Calculated properties

Crystal  System  Method  Remark  Result
amorphous Si3N4 with 4.3 NH2 and 4.3 NH per nm², carrying the product of Mo(CO)6 → Mo(CO)5* + CO  H2 adsorbed, 1.16 nm² periodic slab, gas held at 10 Pa  transition-state theory on optB88-vdW//r2SCAN+rVV10  not checked against measurements; one patch of a glass that a learned potential made; the slab has a lower form  log₁₀ of the equilibrium fractional surface coverage of the undissociated molecule at 250 °C, reactions excluded -7.2
SiF* → F* + Si* on Co/Si-terminated CoSi(100)  -  rev-vdW-DF2  -  transition-state F–Si bond length for the bond being broken 1.86 Å; magnitude of the imaginary frequency at the transition state in the rigid-slab approximation 135 cm-1; total net Bader charge of the adsorbed species in the TS geometry -0.24 e; ZPE correction to Ea,fwd -0.04 eV